r²SCAN gives Zn₄Au₂Ba (No. 62) a DOS at EF with SOC of 0.38 per eV per atom.
r²SCAN predicts that Sn₄HfSc (No. 38) has a calculated E_gap of 0.00 eV.